Simulation summary

Ba2PtSe in R-3m; TASK; calculated direct band gap 2.675 eV
Ga3Al3B2As8 in R3m, on the lattice of Ga3Al3B2P8; r²SCAN; calculated direct band gap 0.507 eV
KAsS2 in P-3m1; PBEsol; c13 28.21 GPa; c33 93.46 GPa; c44 27.31 GPa; median optical transition energy 3.449 eV; VRH Poisson's ratio 0.255; polycrystalline P-wave velocity 5.198 km s⁻¹
VWB2 in Amm2, 10 GPa; SOGGA11; average volume per atom 9.7 Å³/atom
CsLaS2 in R3m; LDA; average volume per atom 30.6 Å³/atom
KAuSeS in Pmc21; SevenNet-0 (machine-learned potential); formation energy from the elements -0.60 eV atom⁻¹
SrPt4Ag in F-43m; N12-SX; electronic DOS in a window of about ±0.2 eV centered on the Fermi energy 0.392 states/eV per atom
bixbyite In2O3 in Ia-3, +3% biaxial strain in the (111) plane, other dimensions held; r²SCAN; calculated band gap 1.32 eV; vs experiment: unstrained In2O3 (Ia-3): band gap 2.8 eV (indirect)
Ti3Ru in Immm; HSE06; lowest optical phonon frequency at Γ (imaginary shown as negative) 179.1 cm-1
Ta5Hg in P4/mmm; LDA; formation energy from the elements 0.17 eV atom⁻¹
Be2ZnHgS4 in P-42m; HSE06; formation energy from the elements -0.82 eV atom⁻¹
Cu2IrZn in P4/mmm; SevenNet-0 (machine-learned potential); Hill shear modulus 35.69 GPa; E_Hill 99.69 GPa; c11 186.9 GPa; c12 170.9 GPa; c13 135.0 GPa; c33 194.7 GPa
Ag3Al5 in Cmm2; revTPSS (remark: doubtful: it includes the strain energy of another functional's geometry); formation energy from the elements -0.03 eV atom⁻¹
RuCu3 in Cmmm; BEEF-vdW; calculated band gap 0.00 eV
CaBe2N2 in I4/mcm; LDA; calculated band gap 2.45 eV
PtNiGeSi in Pmn21; HSEsol+SOC; average volume per atom 13.8 Å³/atom
anticotunnite lithium sulfide; HSE06; unit-cell parameter a 6.262 Å; unit-cell edge length b 3.786 Å; cell length c 7.199 Å; D_calc 1.788 g/cc; average nearest-neighbor distance ⟨d_NN⟩ 2.414 Å; average nearest-neighbor distance around Li (CN = 3) 2.470 Å; vs experiment: Li2S (fluorite, Fm-3m): density 1.63 g/cm³ (X-ray)
Sn3O2I2 in C2/m; r²SCAN+rVV10; calculated band gap 1.13 eV
Mg3Cu6Al2Ga in C2/m; PBEsol; compression modulus 100 GPa
Sr2TiNbO6 in I4/m, +1% axial strain in the [110] direction; HSEsol; calculated band gap 0.00 eV
Na2Ca2AsP in P-4m2; HSE06; calculated band gap 2.35 eV
InAsO4 (indium arsenate) in Cmcm; WC (remark: without LO-TO splitting); highest-frequency Γ mode without LO–TO splitting 817 cm-1
CaLaPtCu in Amm2; SevenNet-0 (machine-learned potential); compression modulus 58 GPa
CaB2C2 in Pnnm; r²SCAN; formation energy from the elements -0.34 eV atom⁻¹
FrYTe2 in P63/mmc; HSE06; D_calc 5.833 g/cc; average nearest-neighbor distance ⟨d_NN⟩ 3.302 Å; unit-cell parameter a 4.544 Å; cell length c 18.06 Å; mean bond length between the Y site and its 6 nearest neighbours 3.116 Å
Ti7MnGe4 in C2/m; PBEsol; unit-cell parameter a 5.079 Å; unit-cell edge length b 14.09 Å; cell length c 5.089 Å; D_calc 6.230 g/cc; average nearest-neighbor distance ⟨d_NN⟩ 2.553 Å; conventional unit-cell parameter β 94.96 °
SiGe in Fmmm, under biaxial strain of -1.5% in the (001) plane; LMBJ; calculated band gap 0.43 eV; vs experiment: Si0.5Ge0.5 (alloy, amorphous): optical gap 1.45 eV (film, hydrogenated a-Si,Ge:H, about 50 at.% Ge, glow discharge, Tauc plot)
Cu3Sc in I4/mmm; r²SCAN+SOC; electronic DOS in a window of about ±0.2 eV centered on the Fermi energy 0.407 states/eV per atom; Fermi velocity averaged over the Fermi surface 5.420 10⁵ m/s
SiS (silicon monosulfide) in Cmc21, under biaxial strain of +2% in the (010) plane; r²SCAN+D3(BJ); average volume per atom 22.5 Å³/atom
SnSi4Ge3C2 in Imm2; r²SCAN; formation energy from the elements 0.28 eV atom⁻¹
CaB2Te4 in Cccm; HISS+SOC (remark: doubtful); hole effective mass (harmonic mean over directions) 0.412 m_0
CoAl2Cu in P4/mmm; LDA; electronic DOS in a window of about ±0.4 eV centered on the Fermi energy 0.467 states/eV per atom; spin polarization near the Fermi level -2.06 %; largest local spin magnetic moment μ_spin 0.247 Bohr magnetons